DFT results

| compound | symmetry | method | isochoric specific heat at 298 K [J/(g K)] |
|---|---|---|---|
| CeRbSe2 | R-3m, No. 166 | r2SCAN+rVV10 | 0.254 |
| beta-AlF3 | - | r²SCAN | 0.876 |
| Mg4Se3S | Pmn21, No. 31 | r2SCAN+rVV10 | 0.494 |
| Sm3BO3S3 | P-1, No. 2 | r²SCAN | 0.326 |
| orthorhombic MnYO3 | - | r2SCAN+U | 0.510 |
| LaY(AsO4)2 | I-4 | r²SCAN | 0.436 |
| BaYF5 | C2/c | r²SCAN | 0.482 |
| NiB4O7 | Cmcm, No. 63 | r2SCAN+U | 0.689 |
| TiCr2O5 | Cmcm, No. 63 | r2SCAN+U | 0.614 |
| NbTl3Se4 | I-43m, No. 217 | r2SCAN+rVV10 | 0.189 |
| Cr3Sr2O8 | P-1, No. 2 | r2SCAN+U | 0.534 |
| C2H4K2N8O2 | P21/c, No. 14 | r2SCAN+rVV10 | 0.907 |
| NbSbF10 | P-1, No. 2 | r2SCAN+rVV10 | 0.590 |
| TiCsI3 | C2/c, No. 15 | r2SCAN+U+rVV10 | 0.218 |
| Cr2GaBiS6 | P21/m, No. 11 | r²SCAN | 0.388 |
| AuPS4 | P-1, No. 2 | r2SCAN+rVV10 | 0.357 |
| Al2GeS | I-42d, No. 122 | r²SCAN | 0.550 |
| AuSrO2 | C2/m, No. 12 | r²SCAN | 0.267 |
| NbOI3 | C2, No. 5 | r2SCAN+rVV10 | 0.233 |
| LiSr2ReN4 | P21/m | r²SCAN | 0.360 |
| V2O2CN2 | P-3m1, No. 164 | r²SCAN | 0.671 |
| TlVO2(SO4)·3H2O | P21 | r²SCAN | 0.585 |
| Ga3CuP2Se2 | P-4m2, No. 115 | r²SCAN | 0.368 |
| Mg2ScCr3Se8 | R-3m | r²SCAN | 0.368 |
| BaZnS2 | Pnma | r2SCAN+rVV10 | 0.350 |
| AuRbI3 | C2/m, No. 12 | r2SCAN+rVV10 | 0.185 |
| RuSi4P4 | P1 | r²SCAN | 0.533 |
| VMn2O5 | C2/c, No. 15 | r2SCAN+U | 0.629 |
| TiGe2O6 | C2/c | r²SCAN | 0.548 |
| MnAg2F6 | P-3, No. 147 | r2SCAN+U | 0.498 |
| CrAl2GaS6 | C2/c, No. 15 | r²SCAN | 0.585 |
| wurtzite ZnO | P63mc | r²SCAN | 0.490 |